Simulation summary

1. K2In2Al3F13 (space group P-1): G0W0 with the Bethe-Salpeter equation (from r2SCAN) (remark: estimated for the indirect exciton, with the direct one at 3.42 eV) computed optical gap by G0W0 and the Bethe-Salpeter equation 3.32 eV
2. Ba2GaSbO6 (space group Fm-3m): G0W0 with the Wannier-Mott model (from r2SCAN) (remark: with the binding by the Wannier-Mott model) computed optical gap by G0W0 and the Bethe-Salpeter equation 2.46 eV
3. Hg4B4O8·H2O (space group C2): G0W0 with the Bethe-Salpeter equation (from r2SCAN) computed optical gap by G0W0 and the Bethe-Salpeter equation 4.42 eV, energy of the lowest direct exciton by G0W0 and the Bethe-Salpeter equation 4.46 eV, computed binding energy of the exciton that the optical gap counts 0.87 eV
4. RaAsS3 (space group P2_1/c): G0W0 with the Bethe-Salpeter equation (from r2SCAN) computed optical gap by G0W0 and the Bethe-Salpeter equation 3.34 eV, energy of the lowest direct exciton by G0W0 and the Bethe-Salpeter equation 3.35 eV, computed binding energy of the exciton that the optical gap counts 0.57 eV